Simulation summary

OsS2Br12 (C2/m) was studied in hybrid DFT (HSE06), where its calculated band-gap energy equals 1.3 eV. LuHI2 (No. 194) was studied in ωB97X, where its calculated min. direct gap equals 8.586 eV. MnCr5 (No. 65) was studied in DFT (r2SCAN), where its calculated band-gap energy equals 0.0 eV. AuGaS2 (No. 122) was studied in SCAN0, where its calculated min. direct gap equals 1.804 eV. Within PET-OMat-S (machine-learned potential), Ti6SnBi2 (P-62m) is found to have an elastic modulus C44 of 40.05 GPa, a Poisson's ratio ν_H in the Hill approximation of 0.385, a v_L (polycrystal) of 4.173 km s⁻¹, a transverse elastic wave velocity in the polycrystal of 1.804 km s⁻¹ and a Θ_D (elastic) of 223.4 K. Within rev-vdW-DF2, TaNO2F6 (No. 12) (pressurized to 1 GPa) is found to have a V/N of 13 Å^3/atom. Ta3Nb2Fe (No. 65) (ferromagnetic (001) planes stacked antiferromagnetically) was studied in hybrid DFT (HSE06), where its density of states within about 0.4 eV of the Fermi energy equals 0.877 states/eV per atom and its maximum atom-resolved spin moment equals 2.858 μB. Within hybrid DFT (HSE06), Cu3TeS3F (No. 160) (remark: doubtful) is found to have an electron effective mass of 0.54 m0. Within DFT (LDA), CaTeSe2 (No. 99) is found to have a V/N of 26 Å^3/atom. Within DFT (LDA), SiTe2 (No. 140) (pressurized to 3 GPa) is found to have a density of states within about 0.2 eV of the Fermi energy of 0.479 states/eV per atom. Within DFT (LDA), CrIr3 (No. 221) (+0.75% uniaxial strain parallel to [111]) is found to have a net spin moment of 0.3 Bohr magnetons per atom. Within PET-OMAD-S+D3(BJ) (machine-learned potential), SbIn3S4Te2 (No. 8) (+0.8% uniaxial strain parallel to [001]) is found to have a V/N of 29 Å^3/atom.